With DFT (PBEsol), we obtain for Pb substituting for Ga in SrLaGaO4 (I4mm) (1 in 5) a net μ<sub>spin</sub> per cell of 1 Bohr magnetons and a maximum site-projected spin moment of 0.164 Bohr magnetons.